Simulation summary

SiF overlayer on NiSi(111) with both Ni and Si exposed, periodic surface cell of 1.16 square nanometres; r2SCAN+rVV10//rev-vdW-DF2 (remark: not checked against measurements; the surface itself rearranges; at best metastable in rev-vdW-DF2); E_f/adsorbate (mean) at 11.2 per nm², gas references HF, SiH4 and H2 -1.43 eV
an adlayer of SiCl on Ru(0001), 1.02 nm² cell; optB88-vdW//rev-vdW-DF2; E_f/adsorbate (mean) at 10.8 per nm², gas references SiH4, HCl and H2 -2.06 eV
atomic chlorine adsorbed as a layer on Co/Si-terminated CoSi(100), periodic surface cell of 1.17 square nanometres; r2SCAN+rVV10//rev-vdW-DF2 (remark: not checked against measurements; the surface itself rearranges; the slab's lower magnetic state isn't used); adlayer formation energy per adsorbate at 8.5/nm², with gas-phase Cl2 as the reference state -1.85 eV; adlayer formation energy per adsorbate at 10.2/nm², with gas-phase Cl2 as the reference state -1.68 eV; adlayer formation energy per adsorbate at 11.1/nm², with gas-phase Cl2 as the reference state -1.54 eV; adlayer formation energy per adsorbate at 13.7/nm², with gas-phase Cl2 as the reference state -1.20 eV
CHC/ScSi(010) adlayer (Sc/Si-terminated substrate, cell axes c < a < b), periodic surface cell of 1.16 square nanometres; optB88-vdW//rev-vdW-DF2 (remark: not checked against measurements); average formation energy per adsorbate at a coverage of 0.9 nm⁻², relative to gas-phase CH4 and H2 2.87 eV; average formation energy per adsorbate at a coverage of 1.7 nm⁻², relative to gas-phase CH4 and H2 2.82 eV; average formation energy per adsorbate at a coverage of 2.6 nm⁻², relative to gas-phase CH4 and H2 2.96 eV; average formation energy per adsorbate at a coverage of 4.3 nm⁻², relative to gas-phase CH4 and H2 3.09 eV; average formation energy per adsorbate at a coverage of 5.2 nm⁻², relative to gas-phase CH4 and H2 3.14 eV; average formation energy per adsorbate at a coverage of 6.0 nm⁻², relative to gas-phase CH4 and H2 3.18 eV
Br adatom overlayer on Mo(111), periodic surface cell of 1.2 square nanometres; rev-vdW-DF2 (remark: the surface itself rearranges); adlayer formation energy per adsorbate at 12.5/nm², with gas-phase Br2 as the reference state -1.73 eV
adsorbed layer of CH3C on Si-terminated C54-TiSi2(111), periodic surface cell of 1.36 square nanometres; RPBE//rev-vdW-DF2 (remark: not checked against measurements); average formation energy per adsorbate at a coverage of 0.7 nm⁻², relative to gas-phase CH4 and H2 2.60 eV; average formation energy per adsorbate at a coverage of 2.9 nm⁻², relative to gas-phase CH4 and H2 2.58 eV; average formation energy per adsorbate at a coverage of 4.4 nm⁻², relative to gas-phase CH4 and H2 2.56 eV; average formation energy per adsorbate at a coverage of 8.8 nm⁻², relative to gas-phase CH4 and H2 2.99 eV
adsorbed layer of (CH3)3CN on Si-terminated TaSi2(10-12), periodic surface cell of 2.04 square nanometres; r2SCAN+rVV10//rev-vdW-DF2 (remark: not checked against measurements; the surface itself rearranges; a forced packing, past saturation; may be far too high, as forms that rebuild the surface were set aside); E_f/adsorbate (mean) at 4.9 per nm², gas references CH4, NH3 and H2 3.49 eV
adsorbed NH2 on the (211) surface of rhodium, periodic surface cell of 1.07 square nanometres; optB88-vdW//rev-vdW-DF2 (remark: the surface itself rearranges); average formation energy per adsorbate at a coverage of 15.0 nm⁻², relative to gas-phase NH3 and H2 0.11 eV
CH2CHCH2 overlayer on CoAl(110) with both Al and Co exposed, periodic surface cell of 0.91 square nanometres; rev-vdW-DF2 (remark: not checked against measurements); average formation energy per adsorbate at a coverage of 1.1 nm⁻², relative to gas-phase CH4 and H2 1.96 eV; average formation energy per adsorbate at a coverage of 2.2 nm⁻², relative to gas-phase CH4 and H2 1.95 eV; average formation energy per adsorbate at a coverage of 3.3 nm⁻², relative to gas-phase CH4 and H2 2.01 eV; average formation energy per adsorbate at a coverage of 4.4 nm⁻², relative to gas-phase CH4 and H2 2.05 eV; average formation energy per adsorbate at a coverage of 6.6 nm⁻², relative to gas-phase CH4 and H2 3.02 eV
CH3O overlayer on RhAl(110) with both Al and Rh exposed, periodic surface cell of 1.01 square nanometres; optB88-vdW//rev-vdW-DF2 (remark: not checked against measurements); E_f/adsorbate (mean) at 1.0 per nm², gas references CH4, H2O and H2 0.14 eV; E_f/adsorbate (mean) at 2.0 per nm², gas references CH4, H2O and H2 0.11 eV; E_f/adsorbate (mean) at 4.0 per nm², gas references CH4, H2O and H2 0.11 eV; E_f/adsorbate (mean) at 5.9 per nm², gas references CH4, H2O and H2 0.16 eV; E_f/adsorbate (mean) at 6.9 per nm², gas references CH4, H2O and H2 0.18 eV
an adlayer of atomic W on W(110), 1.14 nm² cell; r2SCAN+rVV10//rev-vdW-DF2 (remark: not checked against measurements; lies above a mixture of thinner and denser layers in rev-vdW-DF2); mean formation energy per adsorbate at 3.5 per nm², against W(s) 0.99 eV; mean formation energy per adsorbate at 5.3 per nm², against W(s) 0.89 eV; mean formation energy per adsorbate at 7.0 per nm², against W(s) 0.62 eV; mean formation energy per adsorbate at 8.8 per nm², against W(s) 0.56 eV; mean formation energy per adsorbate at 10.5 per nm², against W(s) 0.37 eV; mean formation energy per adsorbate at 12.3 per nm², against W(s) 0.23 eV
NH* on Si-terminated tetragonal MoSi2(112), periodic surface cell of 1.24 square nanometres; optB88-vdW//rev-vdW-DF2 (remark: not checked against measurements); average formation energy per adsorbate at a coverage of 0.8 nm⁻², relative to gas-phase NH3 and H2 -0.67 eV; average formation energy per adsorbate at a coverage of 2.4 nm⁻², relative to gas-phase NH3 and H2 -0.67 eV; average formation energy per adsorbate at a coverage of 4.8 nm⁻², relative to gas-phase NH3 and H2 -0.62 eV
B adatom overlayer on Pt(111), periodic surface cell of 1.29 square nanometres; optB88-vdW//rev-vdW-DF2; average formation energy per adsorbate at a coverage of 0.8 nm⁻², relative to gas-phase BH3 and H2 -1.81 eV; average formation energy per adsorbate at a coverage of 2.3 nm⁻², relative to gas-phase BH3 and H2 -1.80 eV
atomic oxygen adsorbed as a layer on Al/Ni-terminated NiAl(110), periodic surface cell of 0.94 square nanometres; RPBE//rev-vdW-DF2 (remark: not checked against measurements; the surface itself rearranges; at best metastable in rev-vdW-DF2; may be far too high, as forms that rebuild the surface were set aside); adlayer formation energy per adsorbate at 14.9/nm², with gas-phase O2 as the reference state -2.72 eV
adsorbed Al(CH3) on the (111) surface of copper, periodic surface cell of 0.9 square nanometres; rev-vdW-DF2 (remark: not checked against measurements; the surface itself rearranges; at best metastable in rev-vdW-DF2); mean reaction energy per adsorbate for forming the adlayer from Al(s), CH4(g) and H2(g), at 12.2 nm⁻² 0.59 eV
an adlayer of TaCp on Al-terminated Al3Ta(110), 1.86 nm² cell; RPBE//rev-vdW-DF2 (remark: not checked against measurements); mean reaction energy per adsorbate for forming the adlayer from Ta(s), CH4(g) and H2(g), at 0.5 nm⁻² 5.99 eV; mean reaction energy per adsorbate for forming the adlayer from Ta(s), CH4(g) and H2(g), at 1.1 nm⁻² 5.78 eV; mean reaction energy per adsorbate for forming the adlayer from Ta(s), CH4(g) and H2(g), at 2.7 nm⁻² 6.09 eV; mean reaction energy per adsorbate for forming the adlayer from Ta(s), CH4(g) and H2(g), at 4.3 nm⁻² 6.86 eV
adsorbed layer of C atoms on Al-terminated Al3Ti(110), periodic surface cell of 1.4 square nanometres; optB88-vdW//rev-vdW-DF2 (remark: not checked against measurements; the surface itself rearranges; at best metastable in rev-vdW-DF2; lies above a mixture of thinner and denser layers in rev-vdW-DF2); average formation energy per adsorbate at a coverage of 6.4 nm⁻², relative to gas-phase CH4 and H2 1.80 eV
adsorbed SiF on the (111) surface of iridium, periodic surface cell of 1.03 square nanometres; r2SCAN+rVV10//rev-vdW-DF2 (remark: the surface itself rearranges; at best metastable in rev-vdW-DF2; a forced packing, past saturation); E_f/adsorbate (mean) at 15.5 per nm², gas references HF, SiH4 and H2 -1.98 eV
adlayer of HfCp on Hf/N-terminated HfN(100), periodic surface cell of 1.03 square nanometres; rev-vdW-DF2 (remark: not checked against measurements); mean reaction energy per adsorbate for forming the adlayer from Hf(s), CH4(g) and H2(g), at 1.0 nm⁻² 5.23 eV; mean reaction energy per adsorbate for forming the adlayer from Hf(s), CH4(g) and H2(g), at 3.9 nm⁻² 4.03 eV
an adlayer of atomic Cl on Co/Si-terminated CoSi2(110), 1.21 nm² cell; rev-vdW-DF2 (remark: not checked against measurements); adlayer formation energy per adsorbate at 0.8/nm², with gas-phase Cl2 as the reference state -1.96 eV; adlayer formation energy per adsorbate at 3.3/nm², with gas-phase Cl2 as the reference state -1.96 eV; adlayer formation energy per adsorbate at 4.9/nm², with gas-phase Cl2 as the reference state -1.94 eV; adlayer formation energy per adsorbate at 6.6/nm², with gas-phase Cl2 as the reference state -1.94 eV; adlayer formation energy per adsorbate at 8.2/nm², with gas-phase Cl2 as the reference state -1.90 eV; adlayer formation energy per adsorbate at 9.9/nm², with gas-phase Cl2 as the reference state -1.87 eV
adsorbed layer of CH3C on Si-terminated Mo3Si(110), periodic surface cell of 1.35 square nanometres; optB88-vdW//rev-vdW-DF2 (remark: not checked against measurements); average formation energy per adsorbate at a coverage of 0.7 nm⁻², relative to gas-phase CH4 and H2 1.81 eV; average formation energy per adsorbate at a coverage of 3.0 nm⁻², relative to gas-phase CH4 and H2 1.78 eV; average formation energy per adsorbate at a coverage of 4.4 nm⁻², relative to gas-phase CH4 and H2 1.85 eV; average formation energy per adsorbate at a coverage of 5.9 nm⁻², relative to gas-phase CH4 and H2 1.92 eV; average formation energy per adsorbate at a coverage of 7.4 nm⁻², relative to gas-phase CH4 and H2 1.99 eV; average formation energy per adsorbate at a coverage of 8.9 nm⁻², relative to gas-phase CH4 and H2 2.15 eV
CN-covered N-terminated ε-TaN(10-11) surface, periodic surface cell of 1.12 square nanometres; r2SCAN+rVV10//rev-vdW-DF2 (remark: not checked against measurements); E_f/adsorbate (mean) at 10.7 per nm², gas references CH4, NH3 and H2 2.60 eV
adlayer of acac on Ni-terminated δ-Ni2Si(100) (axes b < a < c), 1.57 nm² cell, acac: acetylacetonate; optB88-vdW//rev-vdW-DF2 (remark: not checked against measurements; lies above a mixture of thinner and denser layers in rev-vdW-DF2); E_f/adsorbate (mean) at 2.5 per nm², gas references CH4, H2O and H2 4.06 eV
adsorbed layer of NH on Al-terminated RuAl(100), periodic surface cell of 1.07 square nanometres; rev-vdW-DF2 (remark: not checked against measurements); average formation energy per adsorbate at a coverage of 0.9 nm⁻², relative to gas-phase NH3 and H2 -0.24 eV; average formation energy per adsorbate at a coverage of 3.7 nm⁻², relative to gas-phase NH3 and H2 -0.44 eV; average formation energy per adsorbate at a coverage of 5.6 nm⁻², relative to gas-phase NH3 and H2 -0.45 eV; average formation energy per adsorbate at a coverage of 7.4 nm⁻², relative to gas-phase NH3 and H2 -0.41 eV; average formation energy per adsorbate at a coverage of 9.3 nm⁻², relative to gas-phase NH3 and H2 -0.39 eV; average formation energy per adsorbate at a coverage of 11.2 nm⁻², relative to gas-phase NH3 and H2 -0.40 eV
an adlayer of CH3C on Co(0001), 0.85 nm² cell; optB88-vdW//rev-vdW-DF2 (remark: not checked against measurements; a forced packing, past saturation); average formation energy per adsorbate at a coverage of 11.8 nm⁻², relative to gas-phase CH4 and H2 2.08 eV; average formation energy per adsorbate at a coverage of 12.9 nm⁻², relative to gas-phase CH4 and H2 2.62 eV
CH3O/γ-TiAl(110) (Al-terminated), periodic surface cell of 1.37 square nanometres; r2SCAN+rVV10//rev-vdW-DF2 (remark: not checked against measurements; the surface itself rearranges; the slab's lower magnetic state isn't used); E_f/adsorbate (mean) at 7.3 per nm², gas references CH4, H2O and H2 -0.14 eV
an adlayer of atomic F on Si-terminated MnP-type RhSi(011) (axes b < a < c), 1.58 nm² cell; optB88-vdW//rev-vdW-DF2 (remark: not checked against measurements); adlayer formation energy per adsorbate at 0.6/nm², with gas-phase F2 as the reference state -4.38 eV; adlayer formation energy per adsorbate at 2.5/nm², with gas-phase F2 as the reference state -4.35 eV; adlayer formation energy per adsorbate at 5.1/nm², with gas-phase F2 as the reference state -4.28 eV
an adlayer of Cp on Mo/N-terminated β-Mo2N(001), 1.08 nm² cell; rev-vdW-DF2 (remark: not checked against measurements); average formation energy per adsorbate at a coverage of 0.9 nm⁻², relative to gas-phase CH4 and H2 3.85 eV; average formation energy per adsorbate at a coverage of 1.9 nm⁻², relative to gas-phase CH4 and H2 3.85 eV; average formation energy per adsorbate at a coverage of 2.8 nm⁻², relative to gas-phase CH4 and H2 4.09 eV; average formation energy per adsorbate at a coverage of 3.7 nm⁻², relative to gas-phase CH4 and H2 4.30 eV; average formation energy per adsorbate at a coverage of 4.6 nm⁻², relative to gas-phase CH4 and H2 4.86 eV
an adlayer of atomic F on N/Ti-terminated TiN(100), 1.07 nm² cell; optB88-vdW//rev-vdW-DF2 (remark: not checked against measurements; the surface itself rearranges; at best metastable in rev-vdW-DF2; may be far too high, as forms that rebuild the surface were set aside); adlayer formation energy per adsorbate at 16.8/nm², with gas-phase F2 as the reference state -3.44 eV
an adlayer of atomic F on Si-terminated IrSi(011) (axes b < a < c), 1.57 nm² cell; RPBE//rev-vdW-DF2 (remark: not checked against measurements; the surface itself rearranges; at best metastable in rev-vdW-DF2; may be far too high, as forms that rebuild the surface were set aside); adlayer formation energy per adsorbate at 12.7/nm², with gas-phase F2 as the reference state -3.15 eV
an adlayer of acac on Ni(111), 0.85 nm² cell, acac: acetylacetonate; r2SCAN+rVV10//rev-vdW-DF2 (remark: not checked against measurements); E_f/adsorbate (mean) at 1.2 per nm², gas references CH4, H2O and H2 4.37 eV; E_f/adsorbate (mean) at 2.4 per nm², gas references CH4, H2O and H2 4.57 eV; E_f/adsorbate (mean) at 3.5 per nm², gas references CH4, H2O and H2 4.86 eV; E_f/adsorbate (mean) at 4.7 per nm², gas references CH4, H2O and H2 5.45 eV
layer of Br adatoms on the Si-terminated (112) surface of tetragonal WSi2, periodic surface cell of 1.24 square nanometres; rev-vdW-DF2 (remark: not checked against measurements; the surface itself rearranges; may be far too high, as forms that rebuild the surface were set aside); adlayer formation energy per adsorbate at 10.5/nm², with gas-phase Br2 as the reference state -1.20 eV